Calculated properties

Within r2SCAN on HSE06 geometries, Ta replacing Hf complexed with an O self-interstitial in HZO (Pc) (polar orthorhombic phase, Hf and Zr in alternate (001) planes, charge -2, spin 1/2, about C1 symmetry, nucleus: O with 2 Zr at 2.07 to 2.17 Å, 1 Hf at 2.08 Å and 1 Ta at 2.65 Å, 2.65 Å from the atom with the most spin) is found to have a ¹⁷O quadrupole coupling constant of -1.33 MHz and a Voronoi spin population of the atom of 0.008 electrons.
Interstitial H (charge 0; as H on metal; nearest metals Zn at 1.8 Å, Zn at 1.8 Å, Zn at 2.0 Å, Zn at 2.6 Å and Ga at 2.8 Å) in amorphous Ga-Zn oxide (Ga:Zn = 1:2) was studied in HSE06 (remark: not checked against measurements; a learned potential made the glass; the structure isn't a minimum in HSE06), where its energy above the mean of the adjacent charge states, positive if this form is never stable, only the hydride counted at -1 equals 2.23 eV.
Within HSE06, Sr replacing Hf in polar orthorhombic hafnium oxide (Pca2_1) (charge -1, spin 1/2, about C1 symmetry, nucleus: Hf with 7 O at 2.02 to 2.24 Å, 2.08 Å from the atom with the most spin) (remark: this charge is never the stable one; the electron may be partly the host's own; the isotropic part lacks core polarization) is found to have a smallest-magnitude principal value of the ¹⁷⁷Hf hyperfine tensor of -24.1 MHz, an intermediate-magnitude principal value of the ¹⁷⁷Hf hyperfine tensor of -25.7 MHz and a principal component of A(¹⁷⁷Hf) with the largest absolute value of -27.3 MHz.
Within PW6B95-D3(BJ) on a saddle from the learned potential OrbMol-v2, the gas-phase oxidative addition of PH3 to W(CO)5 to form WH(PH2)(CO)5 (remark: not checked against measurements; DFT didn't confirm this saddle) is found to have a zero-point-exclusive TS energy relative to the reactants at infinite separation (S = 0 path, elementary step 2 of 2) of -21.9 kJ/mol.
nitrogen on the oxygen site near the interface of SiO2 on polar-face GaN (6.0 Å deep in a-SiO2 on N-face GaN (000-1), interface 2, 2 Si neighbours) was studied in HSE06 (remark: one site in one model), where its total spin magnetization in charge state 0 equals 1 μB, its shortest bond length of the N atom, to Si, charge state 0 equals 1.711 angstrom, its intrinsic atomic orbital charge, N atom, q = 0 equals -0.80 e and its largest Hirshfeld atomic magnetic moment, on N, in charge state 0 equals 0.77 μB.
Within HISS, Mg on B's site in BN (F-43m) (net spin 1 μB at charge 0 and 0 μB at charge -1) (remark: such values missed their lab check) is found to have a ħΩ (charge 0, 0/-1 configuration coordinate) of 107 meV, a Franck–Condon relaxation energy in charge state -1 after a vertical transition from charge state 0 of 0.67 eV, a S (q = -1, from the q = 0 geometry) of 5.3, a ħΩ (charge -1, 0/-1 configuration coordinate) of 118 meV and a 0 K emission peak width (FWHM) for capture of a CBM electron by the 0 charge state of 0.70 eV.
Cl replacing C complexed with Ga replacing Si in 4H-silicon carbide (4H polytype, charge +1, spin 1/2, on the hexagonal site of C and the hexagonal site of Si, about Cs symmetry, nucleus: Si with 4 C at 1.88 to 1.90 Å and 1 Si at 2.63 Å, 2.63 Å from the atom with the most spin, mean of 2 alike) was studied in HSE06 (remark: the isotropic part lacks core polarization), where its A_iso(²⁹Si) equals -27.8 MHz and its anisotropic part b of the silicon-29 hyperfine interaction (where A∥ = a + 2b) equals -1.07 MHz.
Hf(NH)Cl2 on Hf/N-terminated HfN(100) was studied in rev-vdW-DF2, where its N–H bond length in the adsorbate equals 1.02 angstrom.